{"formula": "MgAl4GeN6", "sg": "Pmn21", "case": "N vacancy", "xc": "the study of a defect in HSE06 (with r²SCAN's lattice and size correction)", "defect's acceptor level by HSE06, above the valence-band top [eV]": 3.99, "distance of the anion vacancy's deepest level from a band edge, by HSE06 [eV]": 1.52, "defect's donor level by HSE06, below the conduction-band bottom [eV]": 1.52}
{"formula": "Be2Zn3Al5As5Te5", "sg": "P2221", "case": "S on As's site", "xc": "the study of a defect in HSE06 (with r²SCAN's lattice and size correction)", "defect's acceptor level by HSE06, above the valence-band top [eV]": 1.96, "defect's deepest level by HSE06, from the nearer band edge [eV]": 0.21, "S's donor level below the conduction-band bottom, by HSE06 [eV]": 0.21}
{"formula": "LiLuO₂", "sg": "I4₁/amd, no. 141", "case": "fluorine dopant on an oxygen site", "xc": "the study of a defect in HSE06 (on r²SCAN's structures)", "defect's acceptor level by HSE06, above the valence-band top [eV]": 5.14}
{"formula": "HfMo₂O₈", "sg": "P-31c, no. 163", "case": "technetium dopant on a molybdenum site", "xc": "the study of a defect in HSE06 (with r²SCAN+rVV10's lattice and size correction)", "defect's acceptor level by HSE06, above the valence-band top [eV]": 4.15, "defect's deepest level by HSE06, from the nearer band edge [eV]": 1.71, "dopant donor level below the conduction-band bottom, by HSE06 [eV]": 1.71}
{"formula": "CdAl2S4", "sg": "I-42m", "case": "Cl on S's site", "xc": "the study of a defect in HSE06 (on r²SCAN+rVV10's structures)", "defect's acceptor level by HSE06, above the valence-band top [eV]": 3.15, "defect's deepest level by HSE06, from the nearer band edge [eV]": 0.51, "Cl's donor level below the conduction-band bottom, by HSE06 [eV]": 0.51}
{"formula": "CaYGaGeO₆", "sg": "I4₁/a, no. 88", "case": "hydrogen interstitial", "xc": "the study of a defect in HSE06 (on r²SCAN+rVV10's structures)", "defect's acceptor level by HSE06, above the valence-band top [eV]": 4.44, "defect's deepest level by HSE06, from the nearer band edge [eV]": 0.72, "interstitial hydrogen's donor level below the conduction-band bottom, by HSE06 [eV]": 0.72}
{"formula": "NaAlO2", "sg": "Pbca", "case": "F on O's site", "xc": "the study of a defect in HSE06 (on r²SCAN's structures)", "defect's acceptor level by HSE06, above the valence-band top [eV]": 5.53, "defect's deepest level by HSE06, from the nearer band edge [eV]": 0.17, "dopant donor level below the conduction-band bottom, by HSE06 [eV]": 0.17}